Simulation summary

HSE06 on r2SCAN geometries run on underdense amorphous InGaZnO4 of density 5.53 g/cm³, O atom (bonded to 1 In and 3 Zn at 1.91 to 2.14 Å), quenched sample no. 1, free of defects (remark: such values missed their lab check; a learned potential made the glass; the sign means little, as η is near 1) finished: C_Q (e²qQ/h) of ¹⁷O = 2.51 MHz